Simulation summary

Within HSE06 on r2SCAN geometries, a Zn atom (bonded to 4 O at 1.90 to 2.28 Å) in low-density non-crystalline InGaZnO4 (mass density 5.24 g/cm³) (defect-free, quenched sample 7) (remark: such values missed their lab check; a learned potential made the glass) is found to have a QCC C_Q for Zn-67 of 30.1 MHz. Within LAK on r2SCAN geometries, a Zn atom (with a share of the trapped electrons; neighbours O at 1.93, 1.95 and 2.02 Å; nearest metal In at 2.64 Å; 2.88 Å from the defect) at interstitial H (charge -1; as a hydroxyl; nearest metals Zn at 2.4 Å, Zn at 2.6 Å, Zn at 2.7 Å, Zn at 2.7 Å and Zn at 2.9 Å) in amorphous In-Zn oxide (In:Zn = 1:1) (remark: such values missed their lab check; a learned potential made the glass; it may ionize in a larger cell; metals trap two of the electrons, and in HSE06 such forms are almost never as stable as charge +1; includes a lasting rearrangement of the glass) is found to have a QCC C_Q for Zn-67 of 10.9 MHz and an EFG tensor asymmetry of 0.24. Within LAK on r2SCAN geometries, a Zn atom (bonded to 4 O at 1.93 to 2.07 Å) in amorphous 2:1:1 indium-gallium-zinc oxide (defect-free, quenched sample 6) (remark: such values missed their lab check; a learned potential made the glass) is found to have a QCC C_Q for Zn-67 of -16.1 MHz. A Zn atom (neighbours O at 1.92, 1.94, 1.97 and 2.17 Å; nearest metal Ga at 2.91 Å; 2.41 Å from the defect) at interstitial H (charge +1; as a hydroxyl; nearest metals Zn at 2.3 Å, Zn at 2.4 Å, Ga at 2.5 Å, Zn at 2.5 Å and Zn at 2.6 Å) in amorphous Ga-Zn oxide (Ga:Zn = 1:2) was studied in r2SCAN meta-GGA (remark: such values missed their lab check; a learned potential made the glass), where its QCC C_Q for Zn-67 equals 22.7 MHz and its EFG tensor asymmetry equals 0.32. Within HSE06 on r2SCAN geometries, a Zn atom (with a share of the trapped electrons; neighbours O at 1.94 and 2.04 Å; nearest metal Zn at 2.33 Å; 2.61 Å from the defect) at interstitial H (charge -1; as a hydroxyl; nearest metals Zn at 2.4 Å, Zn at 2.5 Å, Zn at 2.6 Å, Zn at 2.8 Å and Ga at 2.8 Å) in a-GaZnO (Ga:Zn = 2:1) (remark: such values missed their lab check; a learned potential made the glass; metals trap two of the electrons, and in HSE06 such forms are almost never as stable as charge +1; includes a lasting rearrangement of the glass) is found to have a QCC C_Q for Zn-67 of 42.8 MHz and an EFG tensor asymmetry of 0.60. A Zn atom (bonded to 5 O; 2.77 Å from the defect) at interstitial H (charge +1; as a hydroxyl; nearest metals Ga at 2.4 Å, Zn at 2.8 Å, In at 2.8 Å, In at 3.4 Å and In at 3.5 Å) in amorphous 2:3:1 indium-gallium-zinc oxide was studied in r2SCAN meta-GGA (remark: such values missed their lab check; a learned potential made the glass), where its QCC C_Q for Zn-67 equals -33.2 MHz and its EFG tensor asymmetry equals 0.71. A Zn atom (bonded to 4 O; 2.46 Å from the defect) at interstitial H (charge -1; as a hydroxyl; nearest metals Zn at 2.5 Å, Zn at 2.5 Å, Zn at 2.5 Å, Ga at 3.2 Å and Ga at 3.2 Å) in amorphous 1:2:1 indium-gallium-zinc oxide was studied in r2SCAN meta-GGA (remark: such values missed their lab check; a learned potential made the glass; metals trap two of the electrons, and in HSE06 such forms are almost never as stable as charge +1; includes a lasting rearrangement of the glass), where its QCC C_Q for Zn-67 equals 25.7 MHz and its EFG tensor asymmetry equals 0.57. A Zn atom (bonded to 4 O at 1.98 to 2.04 Å) in amorphous 5:1:3 indium-gallium-zinc oxide (defect-free, quenched sample 3) was studied in r2SCAN with semicore states (remark: such values missed their lab check; a learned potential made the glass), where its QCC C_Q for Zn-67 equals 26.2 MHz. Within r2SCAN meta-GGA, a Zn atom (bonded to 3 O; to 4 O without the defect; 2.39 Å from the defect) at an O vacancy holding one H (charge -1; as H on metal; the missing O was bonded to 3 In; nearest metals In at 1.5 Å, In at 2.1 Å, In at 2.4 Å, Zn at 2.4 Å and In at 3.6 Å) in amorphous In-Zn oxide (In:Zn = 2:1) (remark: such values missed their lab check; a learned potential made the glass; it may ionize in a larger cell; metals trap two of the electrons, and in HSE06 such forms are almost never as stable as charge +1; includes a lasting rearrangement of the glass) is found to have a QCC C_Q for Zn-67 of 46.1 MHz and an EFG tensor asymmetry of 0.45. Within HSE06 on r2SCAN geometries, a Zn atom (with a share of the trapped electrons; neighbours O at 2.02, 2.09 and 2.22 Å; nearest metal Zn at 2.50 Å; 5.04 Å from the defect) at interstitial H (charge -1; as a hydroxyl; nearest metals Ga at 2.4 Å, Zn at 2.6 Å, Zn at 2.6 Å, In at 2.8 Å and Ga at 2.9 Å) in amorphous 2:2:1 indium-gallium-zinc oxide (remark: such values missed their lab check; a learned potential made the glass; it may ionize in a larger cell; metals trap two of the electrons, and in HSE06 such forms are almost never as stable as charge +1) is found to have a QCC C_Q for Zn-67 of 31.1 MHz and an EFG tensor asymmetry of 0.26. Within LAK on r2SCAN geometries, a Zn atom (bonded to 4 O; 3.26 Å from the defect) at an O vacancy (charge +2; the missing O was bonded to 1 Ga and 3 Zn; nearest metals Ga at 2.1 Å, Zn at 2.2 Å, Zn at 2.3 Å, Zn at 2.7 Å and Zn at 3.2 Å) in amorphous In-Ga-Zn oxide (In:Ga:Zn = 2:1:2) (remark: such values missed their lab check; a learned potential made the glass; includes a lasting rearrangement of the glass) is found to have a QCC C_Q for Zn-67 of 24.1 MHz. Within r2SCAN meta-GGA, a Zn atom (bonded to 4 O; 2.95 Å from the defect) at interstitial H (charge -1; as H on metal; nearest metals Zn at 1.8 Å, In at 1.9 Å, Zn at 3.0 Å, Zn at 3.1 Å and In at 3.2 Å) in amorphous In-Ga-Zn oxide (In:Ga:Zn = 4:2:3) (remark: such values missed their lab check; a learned potential made the glass; usually not the lowest form at this charge) is found to have a QCC C_Q for Zn-67 of -20.4 MHz and an EFG tensor asymmetry of 0.18. Within r2SCAN meta-GGA, a Zn atom (bonded to 5 O; to 4 O without the defect; 3.95 Å from the defect) at interstitial H (charge +1; as a hydroxyl; nearest metals Zn at 2.3 Å, Zn at 2.4 Å, Ga at 2.5 Å, In at 2.9 Å and In at 2.9 Å) in amorphous 2:1:3 indium-gallium-zinc oxide (remark: such values missed their lab check; a learned potential made the glass) is found to have a QCC C_Q for Zn-67 of -9.5 MHz and an EFG tensor asymmetry of 0.86. Within r2SCAN meta-GGA, a Zn atom (bonded to 4 O; 3.43 Å from the defect) (the lower in coupling of 2 such) at an O vacancy holding two H (charge 0; as two H on metals; the missing O was bonded to 3 In; nearest metals In at 2.0 Å, In at 2.3 Å, In at 2.8 Å, Zn at 3.5 Å and Zn at 3.6 Å) in amorphous In-Zn oxide (In:Zn = 1:5) (remark: such values missed their lab check; a learned potential made the glass) is found to have a QCC C_Q for Zn-67 of 29.8 MHz and an EFG tensor asymmetry of 0.17. A Zn atom (bonded to 4 O; 3.97 Å from the defect) at interstitial H (charge -1; as a hydroxyl; nearest metals Ga at 2.2 Å, Ga at 2.4 Å, Zn at 2.4 Å, Zn at 2.6 Å and Zn at 2.7 Å) in a-GaZnO (Ga:Zn = 1:1) was studied in HSE06 on r2SCAN geometries (remark: such values missed their lab check; a learned potential made the glass; metals trap two of the electrons, and in HSE06 such forms are almost never as stable as charge +1; includes a lasting rearrangement of the glass), where its QCC C_Q for Zn-67 equals 18.2 MHz. A Zn atom (bonded to 4 O at 1.92 to 2.04 Å) in amorphous 3:1:2 indium-gallium-zinc oxide (defect-free, quenched sample 1) was studied in r2SCAN with semicore states (remark: such values missed their lab check; a learned potential made the glass), where its QCC C_Q for Zn-67 equals 17.7 MHz.